DFT results

Task: estimate the r²SCAN result for Sc2CCl2 (R-3m).
Answer: formation energy -1.82 eV/atom

Q: What does r2SCAN+U give for NiSb$_{2}$Si$_{2}$O$_{10}$ (P-1, #2)?
A: The formation energy is -2.12 eV/atom.

Q: What does PBE give for Mn$_{2}$SeS (R-3m, #166)?
A: The formation energy is -0.44 eV/atom.

Q: What does r²SCAN give for Ti2FeSi2 (P4/mbm)?
A: The formation energy is -0.67 eV/atom.

Task: estimate the r2SCANh result for BaBiO$_{2}$F (P4/nmm, #129).
Answer: formation energy -2.41 eV/atom

Task: estimate the r²SCAN result for La2Ni3Rh (R-3m).
Answer: formation energy -0.41 eV/atom

Q: What does HSE06 give for Sr$_{2}$FeSbO$_{6}$ (C2/m, #12)?
A: The formation energy is -2.26 eV/atom.

Task: estimate the r²SCAN result for KTlI$_{2}$ (R-3m, #166).
Answer: formation energy -1.23 eV/atom